## Ba6V2W2O17 (P63/mmc)
HSE06 results
calculated band gap: 4.9 eV